Calculations on an O atom (bonded to 2 In and 1 Ga; to 2 In and 2 Ga without the defect; 2.18 Å from the defect) at an O vacancy holding one H (charge -1; as H on metal; the missing O was bonded to 1 In, 1 Ga and 2 Zn; nearest metals Zn at 1.8 Å, Zn at 1.9 Å, Ga at 2.1 Å, In at 2.4 Å and In at 3.4 Å) in amorphous InGaZnO_x (In/Ga/Zn molar ratio 2/3/1) with LAK on r2SCAN geometries (remark: such values missed their lab check; a learned potential made the glass; metals trap two of the electrons, and in HSE06 such forms are almost never as stable as charge +1; the sign means little, as η is near 1) yield a quadrupole coupling C_Q of ¹⁷O of -3.56 MHz.